Calculated properties

When RhPt5Al4 (P4/mmm) is calculated with SOGGA, the calculated bandgap is 0.00 eV.

We ran evGW@r2SCAN on Hf2ZrSnS8 (P1) and found that its calculated bandgap is 1.82 eV.

When FeAu2In (Pmmm) (ε_[100] = +3%, uniaxial) is calculated with PBEsol+DMFT, the calculated bandgap is 0.00 eV.

We ran PBEsol on Sc2NbB6 (P6/mmm) (sheared by +1.8% between the [11-20] and [1-100] axes) and found that its calculated bandgap is 0.00 eV.

We ran r²SCAN on MnHg3Se4 (P-43m) (NM calculation) and found that its calculated bandgap is 0.00 eV.

We ran HSE06 on ordered PtSe1.6Te0.4 (P3m1) and found that its calculated bandgap is 0.00 eV.

We ran HSE06 on Zr2PdAu3Al2 (P3m1) and found that its calculated bandgap is 0.00 eV.

When Si (C2/m) is calculated with evGW@r2SCAN, the calculated bandgap is 0.90 eV. In experiments on Si (cubic, Fd-3m), the band gap is 1.12 eV (298 K).

When Hg2ZnSeTe2 (P3m1) (at 4 GPa) is calculated with PBEsol, the calculated bandgap is 0.00 eV.

When CaFe2C2 (I4/mmm) (at 4 GPa) is calculated with MS2, the calculated bandgap is 0.00 eV.

When iron trigallide (P42/mnm) (ε_[100] = +0.75%, uniaxial) is calculated with r²SCAN, the calculated bandgap is 0.60 eV.

We ran HSE06+D3(BJ) on Hf2SnS4Te2 (P3m1) (-2.4% (0001) biaxial strain, out-of-plane dimension fixed) and found that its calculated bandgap is 0.00 eV.